Computed values

| compound | space group | theory | result |
|---|---|---|---|
| CoCr3As4 | P2/m | r²SCAN | intraband plasma frequency 3.41 eV; RMS Fermi velocity 4.21 ×10⁵ m/s; product of electrical resistivity ρ and carrier mean free path λ 19.9 ×10⁻¹⁶ Ω m²; ω_p,min 3.18 eV; largest principal plasma frequency 3.61 eV; product of resistivity and electron mean free path along the most favourable axis 17.1 ×10⁻¹⁶ Ω m² |
| C4H4CdN6S4 | C2/c | r2SCAN+rVV10 | average net Bader charge per Cd atom 1.09 e; average net Bader charge per C atom 0.68 e; average net Bader charge per N atom -0.97 e; average net Bader charge per H atom 0.49 e; average net Bader charge per S atom 0.02 e |
| Y2MgRh | P4/mmm | r²SCAN | volume 24.0 A^3/atom |
| GGG (Ga5Gd3O12) | - | r²SCAN | splitting between the top valence band and the next same-spin band 0.00 eV |